rSCAN run on β-Si3N4 (P63/m), started as P63 (remark: doubtful: it includes the strain energy of another functional's geometry) finished: energy relative to the P31c phase = -3.47 meV atom⁻¹